| crystal | space group | case | functional | remark | result |
|---|---|---|---|---|---|
| Ca6Mg2C | Fm-3m | - | DFT (r2SCAN) | - | bulk modulus 25 GPa |
| tetragonal TaW<sub>3</sub> | P4/nmm | - | SevenNet-0 (machine-learned potential) | - | formation energy -0.16 eV per atom |
| tetragonal K<sub>2</sub>CaCdBi<sub>2</sub> | P-4m2 | - | HSEsol | - | calculated band gap 0.59 eV |
| Cd2PbS2Te | I-4m2 | on the lattice of Cd2HgS2Te | DFT (r2SCAN) | without LO-TO splitting | highest zone-center phonon frequency 275 cm⁻¹ |
| Ti3Mo5 | Fmmm | - | hybrid DFT (HSE06) | - | density of states within about 0.2 eV of the Fermi level 0.849 states/eV per atom |
| rhombohedral CaMnF<sub>6</sub> | R-3 | uniaxial [0001] strain of -4.5%, laterally clamped | hybrid DFT (HSE06) | - | calculated band gap 5.68 eV |
| hexagonal NbPtGe | P6<sub>3</sub>mc | - | PBEsol+DMFT | - | largest lasting moment of a d shell in the paramagnet 0.228 μB; largest instantaneous moment of a d shell 1.745 μB; mass enhancement of the quasiparticles 1.153 |
| orthorhombic In<sub>3</sub>AlNSb<sub>3</sub> | Amm2 | - | HISS | without LO-TO splitting | highest zone-center phonon frequency 475 cm⁻¹ |
| calcite-type LuBO<sub>3</sub> | - | - | DFT (PBEsol) | - | bulk modulus 155 GPa |
| orthorhombic GaAl<sub>3</sub>N<sub>3</sub>P | Amm2 | - | hybrid DFT (HSE06) | - | mean electron effective mass 0.27 electron masses |
| RbAg3Te2 | P-3m1 | +0.8% biaxial strain in the (0001) plane | r²SCAN+D4 | - | calculated band gap 1.85 eV |
| elpasolite Cs<sub>2</sub>NaLuBr<sub>6</sub> | Fm-3m | - | N12 | - | bulk modulus 15 GPa |
| Heusler MnCo<sub>2</sub>Si | Fm-3m | under biaxial strain of +3% in the (110) plane | DFT (r2SCAN) | - | lowest optical phonon at the zone centre (negative if imaginary) 244.8 cm⁻¹ |
| cubic Na<sub>2</sub>OsZnC<sub>6</sub>N<sub>6</sub> | Fm-3m | - | MACE-MPA-0 (machine-learned potential) | - | formation energy -0.07 eV per atom |
| tetragonal Si<sub>5</sub>C<sub>3</sub>Ge<sub>2</sub> | I-4m2 | - | hybrid DFT (HSE06) | - | volume 13.9 Å³ per atom |
| Ag3AsSe4 | P-43m | -0.8% biaxial strain in the (111) plane | DFT (PBEsol) | doubtful | density of states within about 0.2 eV of the Fermi level 0.472 states/eV per atom |
| rhombohedral ordered In<sub>0.5</sub>Ga<sub>0.5</sub>N | R-3m | at p = 3 GPa | DFT (r2SCAN) | without LO-TO splitting | highest zone-center phonon frequency 603 cm⁻¹ |
| rhombohedral In<sub>2</sub>ScAlAs<sub>4</sub> | R3m | - | DFT-LDA | doubtful: it includes the strain energy of another functional's geometry | formation energy -0.41 eV per atom |
| rhombohedral Pb<sub>3</sub>Bi<sub>2</sub>S<sub>6</sub> | R-3m | - | SCAN+rVV10 | - | mean electron effective mass 0.27 electron masses |
| MgCd3Te3Se | R3m | - | HLE17 | - | hole mass (harmonic mean over directions) 0.363 m_e |
| trigonal Ti<sub>2</sub>VAlC<sub>2</sub> | P3m1 | - | MACE-MPA-0 (machine-learned potential) | - | elastic constant C44 117.1 GPa; Poisson's ratio (Hill average) 0.228; longitudinal speed of sound in a polycrystal 8.589 km/s; transverse speed of sound in a polycrystal 5.098 km/s; elastic Debye temperature 732.1 K |
| trigonal CdP<sub>2</sub>O<sub>6</sub> | P-31m | - | r²SCAN+D4 | without LO-TO splitting | highest zone-center phonon frequency 902 cm⁻¹ |
| hexagonal YPt | P6<sub>3</sub>/mmc | - | hybrid DFT (HSE06) | - | lowest optical phonon at the zone centre (negative if imaginary) 103.7 cm⁻¹ |
| triclinic AgMnInTe<sub>3</sub> | P1 | under biaxial strain of +1.5% in the (100) plane | PET-OMat-S (machine-learned potential) | - | highest zone-centre vibration of the computed cell 184.7 cm⁻¹; energy relative to the unstrained cell 1.953 meV/atom; mean in-plane stress, positive in tension 0.631 GPa |